Computed values

## amorphous HfO2 film surface with an areal OH density of 6.7/nm², HfCl4 adsorbed on a full inhibitor layer of acetylacetone (enol) (bound by Hacac + OH* → C5H7O2* + H2O; 3.3 per nm²), lateral cell area: 1.19 nm²
transition-state theory on ωB97M-V//r²SCAN+rVV10 results
remark: not checked against measurements; one patch of a glass that a learned potential made; the adsorbed precursor has a lower state, perhaps behind a barrier; with estimated vibrations
molecular desorption activation energy from the local Arrhenius slope at 250 °C: 0.73 eV
log10 k_des (k_des in s⁻¹) for desorption of the intact molecule at 150 °C: 9.4
log10 k_des (k_des in s⁻¹) for desorption of the intact molecule at 250 °C: 11.1
log10 k_des (k_des in s⁻¹) for desorption of the intact molecule at 350 °C: 12.3

## bare TiN(100) slab, bis(cyclopentadienyl)cobalt adsorbed, lateral cell area: 1.16 nm²
r²SCAN+rVV10 results
remark: not checked against measurements
E_ads of the molecule (negative = bound): -0.98 eV

## amorphous SiO2 film surface with an areal OH density of 4.1/nm², reaction C2F3O2* + H2O → CF3COOH + OH* at a full inhibitor layer of CF3COOH (bound by CF3COOH + OH* → C2O2F3* + H2O; 3.4 per nm²), 1.45 nm² supercell, gas pressure 10 Pa
transition-state theory on HSE06-D3(BJ)//r²SCAN+rVV10 results
remark: r2SCAN+rVV10 missed its lab check on layers' densities and losses; an unconfirmed saddle; one patch of a glass that a learned potential made; the loss may only thin the layer; the slab has a lower form; with estimated vibrations
log10 of the net turnover frequency in s⁻¹ at 150 °C, neglecting competing reactions: -1.3
log10 of the net turnover frequency in s⁻¹ at 250 °C, neglecting competing reactions: -0.5
log10 of the net turnover frequency in s⁻¹ at 350 °C, neglecting competing reactions: 0.2
log10 of the net turnover frequency in s⁻¹ at 450 °C, neglecting competing reactions: 0.6